Simulation summary

crystal; functional; remark; result
isolated Co adatom on 2 ML of pseudomorphic Re on Ru(0001); r2SCAN+rVV10; "not checked against measurements; the added element's arrangement is assumed"; hopping barrier along the easiest diffusion direction 0.161 eV
individual Co atom on the (110) surface of Ir; GGA-PBEsol; the same calculation in r2SCAN+rVV10 missed its lab check on barriers; "hopping barrier along the easiest diffusion direction 0.670 eV; hopping diffusion barrier along the second easiest direction 1.399 eV; adatom–surface atom exchange barrier, E_ex 1.232 eV"